DFT results

germanium (Ge) [P4_32_12, no. 96], (001) surface, 5.4 Å layer with hydrogen surface passivation by PBEsol (remark: doubtful: it includes the strain energy of another functional's geometry) => γ (relative to bulk and molecular H2) 0.460 J m⁻²